Computed values

amorphous HfO$_2$ network, one Ne atom / r2SCAN+rVV10 (remark: not checked against measurements; a learned potential made the glass; in some cells the gas only turns or shifts at the saddle, or a lower path may be missing, or a structure isn't fully relaxed) / median migration energy E$_m$ of 5 model cells (deepest site to the peak of the lowest-barrier path across the glass): 2.14 eV / diffusion barrier including zero-point energy, from the lowest-energy site to the top of the easiest path through the glass (median over 5 cells): 2.15 eV
amorphous Si$_{28}$B$_{24}$N$_{54}$C$_8$H$_{10}$ cell representing SiBCN with 8 at.% H, one CO molecule, at the bottleneck of one simulation cell, in a ring of 8 Si, 3 B and 11 N atoms, centered 2 Å from the nearest atom of the unperturbed glass, shortest contact O–H 2.20 Å / rev-vdW-DF2 on r2SCAN+rVV10 geometries (remark: not checked against measurements; the glass is a bond-switching model; for the intact gas, which may also react with the glass; counted from a lower form of the glass) / E$_a$ for diffusion (highest transition state on the easiest route through the glass vs. the most stable site): 1.76 eV
hydrogenated amorphous silicon carbonitride (SiCN:H) with 21% H (modelled as Si46N32C26H28), one HCl molecule / r2SCAN on r2SCAN+rVV10 geometries (remark: not checked against measurements; the glass is a bond-switching model; for the intact gas, which may also react with the glass; may be too low, as a cell with no path isn't counted; in some cells counted from a lower form of the glass) / barrier to diffusion (highest point of the easiest path through the glass, relative to the lowest site, median from one cell): 1.48 eV
a-Si:H with 10 at.% H (H$_{12}$Si$_{108}$ model), one NH3 molecule, one simulation cell's bottleneck, ring of 12 Si atoms, centered 2.25 Å from the closest atom of the pristine glass, closest contact H···H = 1.79 Å / rev-vdW-DF2 on r2SCAN+rVV10 geometries (remark: not checked against measurements; a learned potential made the glass; bonds of the glass change; for the intact gas, which may also react with the glass; another electronic state may be lower; a lower path may be missing; counted from a lower form of the glass) / E$_a$ for diffusion (highest transition state on the easiest route through the glass vs. the most stable site): 3.53 eV
non-crystalline sp² BN, one Ne atom, at the bottleneck found in one amorphous cell, encircled by 6 B and 6 N atoms, centered 1.88 Å from the closest unperturbed network atom, Ne and B making the closest contact at 2.17 Å / r2SCAN+rVV10 (remark: not checked against measurements; the glass is a bond-switching model; counted from a lower form of the glass) / E$_a$ for diffusion (highest transition state on the easiest route through the glass vs. the most stable site): 3.15 eV
amorphous Al2SiO5, one N2 molecule, at one cell's bottleneck, in a ring of 3 Al, 3 Si and 6 O atoms, centred 1.95 Å from the nearest atom of the undisturbed glass, closest contact N to O 2.25 Å / r2SCAN+rVV10 (remark: not checked against measurements; a learned potential made the glass; bonds of the glass change; counted from a lower form of the glass; the top is approximate, as no saddle converged) / E$_a$ for diffusion (highest transition state on the easiest route through the glass vs. the most stable site): 2.40 eV